DFT results

crystal & space group & system & method & remark & result \\
\hline
tetragonal tungsten silicide (WSi2) & I4/mmm & W-site Ge at a (110) planar stacking fault (SF), with a shift of 1/4[1-11] & PBEsol on r2SCAN geometries & not checked against measurements & ΔE_seg (site adjacent to the fault plane, nearest position, negative = segregation favored) -0.292 eV; minimum segregation energy among sites near the fault, negative if attractive -0.367 eV \\
SiMe3(OH) adsorbed on Si0.5Ge0.5(100)-(2×1), with one H on each dimer atom & - & coverage 0.82 per nm², intact & r2SCAN+rVV10 & one random arrangement of the alloy & net atoms-in-molecules (Bader) charge on the adsorbate -0.03 e; adsorption-induced vacuum level shift -0.18 eV \\
Ru(0001) surface reaction step RuF5(s) + BH2(s) → RuF4(s) + BH2F(s), with (s) denoting an adsorbed surface species & - & - & harmonic transition-state theory on rev-vdW-DF2 & this method missed its lab check on barriers; further bonds break past the saddle & log10 of the forward rate constant in site⁻¹ s⁻¹ at 200 °C and unit coverages 8.2; log10 of the forward rate constant in site⁻¹ s⁻¹ at 300 °C and unit coverages 9.0; log10 of the forward rate constant in site⁻¹ s⁻¹ at 400 °C and unit coverages 9.5 \\
H–Mg pair (neutral atoms, isolated) & - & lowest electronic state found, relative to the separate atoms & scalar-relativistic ωB97M-V & not checked against measurements & E_int at R = 0.25 Å 199.7 eV; E_int at R = 0.3 Å 135.0 eV; E_int at R = 0.35 Å 96.05 eV; E_int at R = 0.4 Å 71.43 eV; E_int at R = 0.45 Å 55.15 eV; E_int at R = 0.5 Å 43.84 eV \\